DFT results

Calculations on Fe6Co6PtNi in P4mm (+3% uniaxial strain along [100]) with PBE yield a density of states within about 0.4 eV of the Fermi energy of 0.856 states/eV per atom, a spin polarization near the Fermi level of -59.94 %, a highest spin magnetic moment among all atomic sites of 2.812 μ_B, a strain energy per atom of 3.441 meV/atom and an axial stress under uniaxial loading (tensile positive) of 2.834 GPa. Calculations on Sn2Cu3Au3 in Amm2 with LDA yield a density of states within about 0.2 eV of the Fermi energy of 0.261 states/eV per atom. Calculations on Cd2TiGeO6 in R3 (+2% biaxial strain in the (0001) plane) with AM05 yield a strain energy per atom of 9.501 meV/atom and a mean biaxial stress (tension positive) of 6.623 GPa. Calculations on ZnMgSi2As4 in I-4 (-1.2% uniaxial strain along [110]) with MACE-MPA-0 (machine-learned potential) yield a strain energy per atom of 0.746 meV/atom and an axial stress under uniaxial loading (tensile positive) of -0.862 GPa. With HSEsol, we obtain for SrBiCuS3 in Cmcm a theoretical bandgap of 2.23 eV. With RPBE, we obtain for MgCdZn2O4 in Pmm2 (remark: doubtful) a hole eff. mass (directional harmonic avg.) of 0.653 mₑ. Calculations on SnZr2GeO8 in Cmm2 with TPSS yield a CBM effective mass of 0.61 mₑ. With optB88-vdW, we obtain for GaInAsSb in R3m (+3% biaxial strain in the (10-10) plane, other dimensions held) a theoretical bandgap of 0.00 eV. With r²SCAN, we obtain for PtRuPd2Si8 in Pmm2 (on the lattice of Co2RuPtSi8) a density of states within about 0.4 eV of the Fermi energy of 0.164 states/eV per atom. Calculations on Pb4S2SeTe in Pm with rev-vdW-DF2 yield a theoretical lowest direct band-gap energy E_dir of 0.574 eV. Calculations on Heusler SnCo2Ta with MACE-MPA-0 (machine-learned potential) yield a ΔEf of -0.14 eV atom⁻¹. Calculations on MnTlO3 in R3c with PBE yield a net magnetization of 0.70 μB/atom.